DFT results

chalcopyrite CuTlTe2 | DFT-LDA | D(E) averaged from about 0.2 eV below to about 0.2 eV above EF: 0.111 states/eV per atom
InGeTe2 (R-3m) | rev-vdW-DF2 | D(E) averaged from about 0.2 eV below to about 0.2 eV above EF: 0.459 states/eV per atom | Fermi velocity averaged over the Fermi surface: 6.918 10⁵ m/s
Mg4Cu3In (P4/mmm) | r2SCAN meta-GGA | D(E) averaged from about 0.2 eV below to about 0.2 eV above EF: 0.261 states/eV per atom
Mo2GaC (P-6m2) | SCAN+rVV10 | D(E) averaged from about 0.2 eV below to about 0.2 eV above EF: 0.557 states/eV per atom | Fermi velocity averaged over the Fermi surface: 3.872 10⁵ m/s | energy relative to the R3m phase: 57.07 meV atom⁻¹
TaAu (P4/nmm) | SCAN | D(E) averaged from about 0.2 eV below to about 0.2 eV above EF: 0.974 states/eV per atom | Fermi velocity averaged over the Fermi surface: 3.015 10⁵ m/s
TaFe3Ni2 (Fmm2) | GGA-PBEsol | D(E) averaged from about 0.2 eV below to about 0.2 eV above EF: 0.816 states/eV per atom | spin polarization near the Fermi level: -48.95 % | shear modulus (VRH average): 64.20 GPa | E_VRH: 174.5 GPa | largest local spin magnetic moment μ_spin: 2.493 μ_B | Poisson's ratio (Voigt–Reuss–Hill average): 0.359
TlAu2Sb (Pm) | DFT-LDA | D(E) averaged from about 0.2 eV below to about 0.2 eV above EF: 0.383 states/eV per atom
HfNi2Si2 (I4/mmm), -1% uniaxial strain along [001] | DFT-LDA | D(E) averaged from about 0.2 eV below to about 0.2 eV above EF: 0.489 states/eV per atom | strain energy per atom: 0.743 meV atom⁻¹ | σ_uniaxial (tensile > 0): -1.758 GPa
TlInS (Cmcm), biaxially strained by -0.8% in the (001) plane | MVS | D(E) averaged from about 0.2 eV below to about 0.2 eV above EF: 0.161 states/eV per atom
Nb3Pd2 (I4/mmm) | HSE06 hybrid DFT | D(E) averaged from about 0.2 eV below to about 0.2 eV above EF: 0.614 states/eV per atom
NbCu2 (Immm), in the NbPd2 lattice | DFT-LDA | D(E) averaged from about 0.2 eV below to about 0.2 eV above EF: 0.776 states/eV per atom | Fermi velocity averaged over the Fermi surface: 3.424 10⁵ m/s
φ-AgIn2, biaxially strained by -1% in the (001) plane | LDA (VWN) | D(E) averaged from about 0.2 eV below to about 0.2 eV above EF: 0.391 states/eV per atom
LaYTe2N6 (Amm2) | GGA-PBEsol | D(E) averaged from about 0.2 eV below to about 0.2 eV above EF: 0.307 states/eV per atom
Cu3Sn (I4/mmm), in the Cu3Ge lattice | HSE06 hybrid DFT | D(E) averaged from about 0.2 eV below to about 0.2 eV above EF: 0.161 states/eV per atom | Fermi velocity averaged over the Fermi surface: 12.65 10⁵ m/s
ScPt2Ga (P6_3/mmc) | r²SCAN+D3(BJ)-ATM | D(E) averaged from about 0.2 eV below to about 0.2 eV above EF: 0.551 states/eV per atom
D022 VNi3 (I4/mmm), uniaxially strained by -0.8% along [001] | HSE06 hybrid DFT | D(E) averaged from about 0.2 eV below to about 0.2 eV above EF: 0.351 states/eV per atom | Fermi velocity averaged over the Fermi surface: 4.642 10⁵ m/s | strain energy per atom: 0.511 meV atom⁻¹ | σ_uniaxial (tensile > 0): -1.889 GPa
CrMo3Ru2 (R-3m), biaxially strained by -1.2% in the (11-20) plane | r2SCAN meta-GGA | D(E) averaged from about 0.2 eV below to about 0.2 eV above EF: 0.619 states/eV per atom | strain energy per atom: 6.226 meV atom⁻¹ | avg. in-plane stress (+ = tension): -5.706 GPa
Zr3TiBi2As2 (P3m1), in the Zr3TiBi2P2 lattice | r²SCAN-L | D(E) averaged from about 0.2 eV below to about 0.2 eV above EF: 0.302 states/eV per atom
LaYAgMg (P4mm) | r2SCAN meta-GGA | D(E) averaged from about 0.2 eV below to about 0.2 eV above EF: 0.926 states/eV per atom | Fermi velocity averaged over the Fermi surface: 2.744 10⁵ m/s | isotropically averaged Drude plasma energy: 3.123 eV | ab-plane unscreened plasma frequency: 3.246 eV | Drude ħω_p (c-axis component): 2.864 eV | directionally averaged resistivity–mean free path product: 21.45 10⁻¹⁶ Ω m²
AgIr2Cu (P4/mmm) | OFR2 | D(E) averaged from about 0.2 eV below to about 0.2 eV above EF: 1.527 states/eV per atom | Fermi velocity averaged over the Fermi surface: 3.106 10⁵ m/s
Mo2Si (P-62m) | TPSS | D(E) averaged from about 0.2 eV below to about 0.2 eV above EF: 0.607 states/eV per atom
Ba2Pd3 (Immm), in the Sr2Pd3 lattice | HSE06 hybrid DFT | D(E) averaged from about 0.2 eV below to about 0.2 eV above EF: 0.162 states/eV per atom
MoSiC2 (P6_3mc) | r2SCAN meta-GGA | D(E) averaged from about 0.2 eV below to about 0.2 eV above EF: 0.310 states/eV per atom
TaWMo2N4 (P-3m1) | r2SCAN meta-GGA | D(E) averaged from about 0.2 eV below to about 0.2 eV above EF: 0.321 states/eV per atom
PdAuIn2 (P-3m1), -1.5% biaxial strain in the (0001) plane | LDA+SOC | D(E) averaged from about 0.2 eV below to about 0.2 eV above EF: 0.455 states/eV per atom | Fermi velocity averaged over the Fermi surface: 8.398 10⁵ m/s
HfTiZnIn (P4mm), biaxially strained by +2.4% in the (001) plane | r2SCAN meta-GGA | D(E) averaged from about 0.2 eV below to about 0.2 eV above EF: 0.892 states/eV per atom | Fermi velocity averaged over the Fermi surface: 2.608 10⁵ m/s | strain energy per atom: 5.883 meV atom⁻¹ | avg. in-plane stress (+ = tension): 1.815 GPa
HfZrLiAg (P4mm) | GGA-PBEsol | D(E) averaged from about 0.2 eV below to about 0.2 eV above EF: 0.512 states/eV per atom | isotropically averaged Drude plasma energy: 4.144 eV | ab-plane unscreened plasma frequency: 4.110 eV | Drude ħω_p (c-axis component): 4.213 eV | directionally averaged resistivity–mean free path product: 15.31 10⁻¹⁶ Ω m² | basal-plane ρλ: 15.50 10⁻¹⁶ Ω m²
Sc4PAsBi2 (P2/m), sheared by +1.8% between the [010] and [001] axes | HSE06 hybrid DFT | D(E) averaged from about 0.2 eV below to about 0.2 eV above EF: 0.151 states/eV per atom | strain energy per atom: 1.129 meV atom⁻¹ | stress in shear: 0.877 GPa
YAlSi (I4_1md) | vdW-DF-cx | D(E) averaged from about 0.2 eV below to about 0.2 eV above EF: 0.127 states/eV per atom
ω-Zr | r2SCAN meta-GGA | D(E) averaged from about 0.2 eV below to about 0.2 eV above EF: 0.913 states/eV per atom | Fermi velocity averaged over the Fermi surface: 3.370 10⁵ m/s
Sc2NiBi (Amm2) | r²SCAN+rVV10 | D(E) averaged from about 0.2 eV below to about 0.2 eV above EF: 0.489 states/eV per atom | Fermi velocity averaged over the Fermi surface: 3.246 10⁵ m/s
Ir3Pt (P4/mmm) | r²SCAN+SOC | D(E) averaged from about 0.2 eV below to about 0.2 eV above EF: 0.987 states/eV per atom | Fermi velocity averaged over the Fermi surface: 4.782 10⁵ m/s